Calculated properties

CaP₂ (space group P2₁/c, No. 14) | r2SCAN | wavenumber of the most intense infrared band 209 1/cm | integrated IR intensity (strongest peak) 271 km/mol | infrared intensity sum 872 km/mol | wavenumber of the highest-lying longitudinal polar phonon 439 1/cm
Pr₅C₂Cl₉ (space group P1̄, No. 2) | r2SCAN | wavenumber of the most intense infrared band 555 1/cm | integrated IR intensity (strongest peak) 883 km/mol | infrared intensity sum 5487 km/mol | wavenumber of the highest-lying longitudinal polar phonon 1133 1/cm
KAs (space group P212121) | r2SCAN+rVV10 and r2SCAN | wavenumber of the most intense infrared band 135 1/cm | integrated IR intensity (strongest peak) 27.9 km/mol | infrared intensity sum 152 km/mol | wavenumber of the highest-lying longitudinal polar phonon 217 1/cm
La₃VO₆ (space group Cmc2₁, No. 36) | r2SCAN+U and HSE06 | wavenumber of the most intense infrared band 288 1/cm | integrated IR intensity (strongest peak) 878 km/mol | infrared intensity sum 9592 km/mol | wavenumber of the highest-lying longitudinal polar phonon 654 1/cm
CaNiP₄O₁₂ (space group C2/c, No. 15) | r2SCAN+U and HSE06 | wavenumber of the most intense infrared band 1280 1/cm | integrated IR intensity (strongest peak) 1633 km/mol | infrared intensity sum 12538 km/mol | wavenumber of the highest-lying longitudinal polar phonon 1351 1/cm
TeSO5 (space group P-1) | r2SCAN+rVV10 and r2SCAN | wavenumber of the most intense infrared band 756 1/cm | integrated IR intensity (strongest peak) 554 km/mol | infrared intensity sum 7335 km/mol | wavenumber of the highest-lying longitudinal polar phonon 1324 1/cm
Ba6TeSe5 (space group C2/m) | r2SCAN+rVV10 and r2SCAN | wavenumber of the most intense infrared band 106 1/cm | integrated IR intensity (strongest peak) 423 km/mol | infrared intensity sum 2175 km/mol | wavenumber of the highest-lying longitudinal polar phonon 171 1/cm
CuAlTeSe (space group Cc) | r2SCAN | wavenumber of the most intense infrared band 335 1/cm | integrated IR intensity (strongest peak) 239 km/mol | infrared intensity sum 910 km/mol | wavenumber of the highest-lying longitudinal polar phonon 363 1/cm